Q: What does r2SCAN on HSE06 geometries give for the (Fe(Ga) + Mg(Ga)) complex in wurtzite gallium(III) nitride (charge -1, spin 5/2, about Cs symmetry, nucleus: N with 3 Ga at 1.94 Å and 1 Fe at 1.98 Å, 1.98 Å from the atom with the most spin, mean of 2 alike)?
A: The CQ(¹⁴N) is -0.84 MHz and the local spin population from Voronoi analysis is 0.175 electrons.